Simulation summary

Task: estimate the DFT (r2SCAN) result for TiMoNi2Al4 (space group Pmm2).
Answer: electronic density of states near the Fermi level (within about 0.2 eV) 0.594 states/eV per atom

Task: estimate the MACE-MPA-0 (machine-learned potential) result for InPdNiSrSi (space group #28).
Answer: volume 19.9 Å³/atom